Computed values

With HSEsol+SOC, we obtain for intermetallic PtAgCu in P3m1, No. 156 a volume of 14 Å^3/atom.